TaNbVO6 (P-31c) by r2SCAN+U -> EFG Vzz (Ta) 2.76 ×10²¹ V/m², asymmetry parameter η of the Ta EFG tensor 0.10, abs(CQ) for Ta 212 MHz, highest Ta NQR frequency 45.3 MHz, EFG Vzz (Nb) -1.63 ×10²¹ V/m², asymmetry parameter η of the Nb EFG tensor 0.09